First-principles data

crystal	symmetry	system	method	remark	result
Mo(110), with half a layer of O in threefold hollows (2×1)	-	C atom (bonded to 3 H and N; C-N 1.45 Å) of intact adsorbed HfCp(NMe2)3, coverage 0.89 per nm²	r²SCAN on r²SCAN+rVV10 geometries	at best metastable, as a reacted form is lower	ground-state QTAIM charge of C 0.42 e
reaction HF + Ge(SiH$_{3}$)$_{4}$ → GeF(SiH$_{3}$)$_{3}$ + SiH$_{4}$ in aqueous solution	-	in pure water, 1 M undissociated molecules, continuum solvation only	PBE0-D3(BJ)/SMD//B3LYP-D4	checked against only a few measurements; the continuum hydrates HF too weakly	ΔG at 25 °C 3.3 kJ/mol
silicon (100)-(2×1) surface with one NH$_{2}$ group and one hydrogen atom per dimer and the groups lined up on one side of the row	-	band of the antisymmetric N-H stretch of NH2 bonded to Si (the lower in wavenumber of 2 such; one mode per cell) at the reacting site after the step N-H* + MoO2Cl2 → N-MoO2Cl* + HCl, cell area 1.2 nm²	rev-vdW-DF2	the product may have lower forms	harm. freq. 3432 cm⁻¹
SiH$_{2}$I$_{2}$ adsorbed on the hydroxylated (0001) surface of α-Al$_{2}$O$_{3}$, with 15.3 bridging OH groups per nm²	-	non-dissociative adsorption, θ = 0.73 nm⁻²	r²SCAN+rVV10	-	shortest Si_ads–O_surf bond distance 1.75 angstrom; shortest hydrogen bond donated by surface O-H groups, H···I distance 2.52 angstrom; largest change in iodine-silicon bond length on adsorption 0.315 angstrom; largest change in silicon-hydrogen bond length on adsorption -0.007 angstrom
unsupported 6-cation-layer (001) slab cleaved from ferroelectric o-HfO$_{2}$ (Pca21)	-	2 × (2 F in place of one O) on each side of the 26 Å² cell, polar c-axis, sides named by the as-cut polarization direction	LDA on r²SCAN+rVV10 geometries	not checked against measurements; the film left that phase as it relaxed, and what it became depends on the search	area-normalized excess energy ΔE/2A (average of both faces, relative to the crystal and free HF and H$_{2}$O at 0 K) -1.592 J/m^2; energy measured from bulk monoclinic (P21/c) and reservoirs of free HF and H$_{2}$O at 0 K -385.4 meV per cation; ΔE$_{vac}$ (P+ surface minus P− surface) 0.00 eV
am-In$_{2}$O$_{3}$	-	O atom (bonded to 4 In at 2.11 to 2.36 Å), quenched structure 3, no defects	LAK on r²SCAN geometries	such values missed their lab check; a learned potential made the glass	¹⁷O QCC (C_Q) -1.89 MHz
gas-phase reaction Si(iPr)4 → SiH(iPr)3 + propene	-	-	r²SCAN-D4//PBE0-D3(BJ)	not checked against measurements	reaction enthalpy change, ΔH$_{rxn}$ (298 K) 103.4 kJ/mol
wurtzite gallium(III) nitride	-	rhodium at the gallium position, most stable geometry for each charge state	HSE06	not checked against measurements	change in defect formation energy at -1.5% volumetric strain under hydrostatic deformation, charge state 0 75 meV; change in defect formation energy at +1.5% volumetric strain under hydrostatic deformation, charge state 0 -73 meV; change in defect formation energy at -2% biaxial strain in the (001) plane for charge state 0 289 meV; change in defect formation energy at +2% biaxial strain in the (001) plane for charge state 0 -302 meV; formation enthalpy change of the defect in charge state 0 with uniaxial loading along [100] to -1% strain, preferred orientation 46 meV; formation enthalpy change of the defect in charge state 0 with uniaxial loading along [100] to +1% strain, preferred orientation -56 meV
amorphous In-Ga-Zn oxide (In:Ga:Zn = 1:3:6)	-	O atom (bonded to 1 Ga and 2 Zn; to 2 Ga and 1 Zn without the defect; 3.68 Å from the defect) at interstitial H (charge +1; as a hydroxyl; nearest metals Ga at 2.4 Å, Zn at 2.4 Å, Zn at 2.6 Å, Ga at 3.2 Å and Zn at 3.4 Å)	r²SCAN	not checked against measurements; a learned potential made the glass; without the cell's charged background, about 0.2 eV higher per unit of positive charge; with the core hole its sign may differ	initial-state contribution to the O 1s binding energy shift from the average over O atoms in the defect-free film 0.03 eV; change in the atom's initial-state O 1s binding energy on introducing the defect 0.30 eV
polar o-Hf$_{0.5}$Zr$_{0.5}$O$_{2}$ co-doped on the cation sublattice with Y (6.25%) and Ta (6.25%)	-	(001)-oriented film at +2% biaxial strain, single Hf$_{14}$Zr$_{14}$Y$_{2}$Ta$_{2}$O$_{64}$ special quasirandom structure	r²SCAN+rVV10	-	effective CN of Y 6.7; average first-shell bond length of Y 2.279 angstrom; effective CN of Hf 6.5; average first-shell bond length of Hf 2.140 angstrom; effective CN of Zr 6.6; average first-shell bond length of Zr 2.158 angstrom
a-InGaZnO$_{4}$ (cooled at 3 K/ps) with interstitial H	-	168-atom supercell, sample 6	HSE06 (relaxed in HSE06)	a learned potential made the glass; not checked against measurements; the RPA puts such levels lower in energy	E$_{c}$ − E(+1/-1) between the ground-state sites of the two charge states (q = -1: hydride only) -1.02 eV; +1/-1 transition level depth below the conduction band edge, from the global-minimum site of each charge state -0.67 eV
pristine TiN(100)	-	C atom (bonded to 3 H and In; one of 3 alike) of intact adsorbed InMe3, adsorbate coverage of 0.86 per nm²	PBEsol ΔSCF on r²SCAN+rVV10 geometries	its lab check passed, but had no case like this; the hole is probably overscreened in this small cell	BE(C 1s) relative to the Fermi edge with single-line experimental calibration 284.50 eV
electron-induced loss of a singly charged chlorine cation from gas-phase GeOCl$_{2}$ leaving neutral GeOCl and 2 free electrons	-	-	B2GP-PLYP-D3(BJ)//ωB97X-D3(BJ)	not checked against measurements	thermodynamic threshold (T = 0 K) 16.40 eV
amorphous In-Ga-Zn oxide (In:Ga:Zn = 2:1:1)	-	In atom (bonded to 6 O at 2.07 to 2.54 Å), defect-free, quenched sample 3	HSE06 on r²SCAN geometries	such values missed their lab check, which had only other elements; a learned potential made the glass	indium-115 quadrupolar coupling C_Q -318 MHz
a-In-Zn-O (cation ratio In:Zn = 1:5)	-	Zn atom (bonded to 4 O; 2.28 Å from the defect) at interstitial H (charge -1; as H on metal; nearest metals Zn at 1.7 Å, Zn at 1.9 Å, Zn at 2.3 Å, Zn at 2.6 Å and Zn at 3.1 Å)	r²SCAN	such values missed their lab check; a learned potential made the glass; usually not the lowest form at this charge	⁶⁷Zn NMR quadrupolar coupling parameter C_Q 12.3 MHz; EFG asymmetry parameter η 0.30
Si0.5Ge0.5(100)-(2×1), with one H on each dimer atom, after replacing 4.9 H per nm² by Cl	-	1.23 nm² cell	r²SCAN+rVV10	one random arrangement of the alloy	number of cleaved back bonds in the supercell 0.0
a-InGaZnO (In:Ga:Zn = 5:1:3)	-	In atom (with a share of the trapped electrons; neighbours O at 2.22, 2.22, 2.24 and 2.24 Å; nearest metal In at 2.75 Å; 3.97 Å from the defect) at interstitial H (charge -1; as a hydroxyl; nearest metals Zn at 2.6 Å, In at 2.6 Å, Zn at 3.0 Å, In at 3.0 Å and In at 3.2 Å)	LAK ΔSCF on r²SCAN geometries	not checked against measurements; a learned potential made the glass; it may ionize in a larger cell; metals trap two of the electrons, and in HSE06 such forms are almost never as stable as charge +1; includes a lasting rearrangement of the glass; without the cell's charged background, about 0.2 eV higher per unit of positive charge	In 3d XPS binding energy shift vs. the mean over In atoms in the defect-free film -0.34 eV
hexagonal Lu$_{5}$Si$_{3}$C	No. 193	r2SCAN-relaxed structure	r²SCAN+SOC + Boltzmann transport with a constant relaxation time	the same calculation in r2SCAN missed its lab check on Hall coefficients for a constant mean free path; a component's sign depends on the scattering that is assumed; so anisotropic that a polycrystal's value can lie far from the mean	ordinary Hall coefficient R$_{0}$ at 295 K in a weak field parallel to a (negative for electron-like carriers) 10.7 ×10⁻¹⁰ m³/C; ordinary Hall coefficient R$_{0}$ in the low-field limit (T = 295 K, H ∥ c, negative for electrons) -2.36 ×10⁻¹⁰ m³/C; directional mean of the ordinary Hall coefficient for ω$_{cτ}$ ≪ 1 at 295 K (R$_{H}$ < 0 for electrons) 6.37 ×10⁻¹⁰ m³/C
amorphous HfF$_{4}$ (a-HfF$_{4}$)	-	reaction Hf* + 4 F* + 4 Al(CH3)3(g) → Hf vacancy + Hf(CH3)4(g) + 4 AlF(CH3)2(g) at a top Hf atom (originally bonded to 6 F), 1.39 nm² surface cell	RPBE//r²SCAN+rVV10	r2SCAN+rVV10 missed its lab check on which materials etch; one site of one small amorphous model	overall energy of reaction per atom etched 2.03 eV
gaseous Ge(NMe2)3	-	name: tris(dimethylamido)germanium	ωB97X-D3(BJ)	-	center-to-ligand Ge-N separation 1.852 angstrom; N–Ge–N angle 106 deg
cubic ruthenium aluminide	No. 221	unsupported 1.04-nm-thick nanosheet with (100) faces, made, thickness 7 atomic layers, two Al-terminated surfaces, plus an ordered top-side N adlayer, areal density 5.6 at./nm²	RPBE on rescaled r²SCAN geometries	-	electronic density of states D(E$_{F}$) per atom of the conducting material 0.303 states/(eV atom)
wurtzite AlN with 16.7% Lu on the cation sublattice	-	stress-free, Al$_{40}$Lu$_{8}$N$_{48}$ SQS supercell, one configuration	LDA	the same calculation in HSE06 missed its lab check	calculated electronic band gap (counting any defect levels) 3.75 eV
the gas-phase ligand exchange AlF3 + Zn(C2H5)2 → Al(C2H5)F2 + Zn(C2H5)F	-	-	ωB97X-D3(BJ)	-	Al-C bond length in the first product (bond formed by the reaction) 1.93 angstrom; Al–C Mayer bond order in the first product (new bond) 1.09; q$_{Hirshfeld}$(Al) in product 1 0.72 e; Zn–F internuclear separation for the new bond in the second-listed product 1.76 angstrom; Zn-F Mayer BO (bond formed, product 2) 0.79; net charge on Zn in the second product from Hirshfeld population analysis 0.56 e
elementary step CH$_{3}$I* + * → CH$_{3}$* + I* on Ru(0001)	-	-	rev-vdW-DF2	-	length of the breaking C-I bond in the transition state 2.44 angstrom; abs(ν$_{imag}$) at the TS, rigid slab 244 cm⁻¹; q$_{ads}$(TS), net Bader charge -0.02 e; zero-point energy correction to the forward activation energy -0.07 eV